Computed values

Q: What does WC give for the neutral N interstitial in hexagonal Hf$_{3}$B$_{2}$Bi (P6$_{3}$/mmc, hexagonal) (36-atom cell, from the pure elements) (remark: doubtful: it includes the strain energy of another functional's geometry)?
A: The defect formation enthalpy ΔH$_{f}$ is -1.53 eV.